First-principles data

Q: What does ωB97M-V//ωB97X-D3(BJ) give for gaseous MoCl(NCMe)2 (name: bis(acetonitrile)chloromolybdenum)?
A: The Mo 4d share of the extra electron's orbital in the relaxed anion is 74 %, the N 2p share of the extra electron's orbital in the relaxed anion is 7 %, the C 2p share of the extra electron's orbital in the relaxed anion is 6 %, the Mo 5s share of the extra electron's orbital in the relaxed anion is 6 % and the root-mean-square radius of the extra electron's orbital in the relaxed anion is 1.6 Å.